Calculated properties

* orthorhombic Pt3Si, point defect Ga(Si), 1 out of 8: DFT-PBEsol N(E) within ~0.4 eV of E_F 0.343 states/eV per atom
* MgCdHg6S8 in P-42m, neutral S-on-Hg antisite (site 2 of 3), 32-atom cell: DFT-HSE06 average outward relaxation of the first-neighbor shell around the defect -0.037 Å, largest host-atom relaxation distance 1.144 Å
* orthorhombic BaAg2Sb2 in Cmme, no. 67, point defect La(Ba), 1 out of 6: DFT-PBEsol N(E) within ~0.4 eV of E_F 0.267 states/eV per atom
* Ir2CoZn, (100) thin film, thickness ≈ 9 Å: DFT-HSE06 (remark: doubtful) workfunction 4.9 eV
* trigonal K3TiTa2O9 in P-3m1, no. 164, neutral point defect Ti(Ta), 30-atom supercell, elemental reference states: DFT-HSE06 (remark: doubtful: it includes the strain energy of another functional's geometry) formation energy E_f 3.0 eV
* Hg2Ge2PAs3 in C2: DFT-PBEsol bulk modulus B_0 64 GPa
* trigonal ordered Hf2.5Zr0.5C2N in P3m1, no. 156, point defect S(C) (site 1 of 4), 1 out of 16: vdW-DF2 (remark: doubtful: it includes the strain energy of another functional's geometry) substitution energy 1.4 eV
* monoclinic OsTlOCl4 in C2/m, no. 12: mBEEF N(E) within ~0.2 eV of E_F 0.430 states/eV per atom
* (110) monoclinic CaScAuTe3 surface in P2_1/m, no. 11, film thickness 10.9 Å: DFT-PBEsol ionisation energy 4.5 eV
* PbSbO2I, (110) thin film, ~11 Å thick, indexed on the ordered crystal's axes: HISS electron affinity (EA) 3.2 eV
* (001) tetragonal CoCu8 surface in I4/mmm, no. 139, film thickness 7.1 Å: vdW-DF-C09 N(E) within ~0.2 eV of E_F 0.703 states/eV per atom, spin polarisation in the vicinity of the Fermi level -51.68 %, maximum atom-resolved spin moment 1.661 Bohr magnetons
* monoclinic In2ZrSe3 in P2_1/m, no. 11, 2D sheet, thickness 1 layer: rVV10 electron affinity (EA) 4.0 eV